Computed values

| formula | symmetry | theory | bulk modulus [GPa] |
|---|---|---|---|
| Mg4VPAs6 | Cm | PBEsol | 54 |
| BeZn2HgTe4 | P-42m | PBEsol | 50 |
| NaAg<sub>3</sub>ZrTe<sub>4</sub> | P-43m, No. 215 | MACE-MPA-0+D3(BJ) (machine-learned potential) | 30 |
| AgInSe<sub>2</sub>O<sub>8</sub> | C2/m, No. 12 | PBEsol | 39 |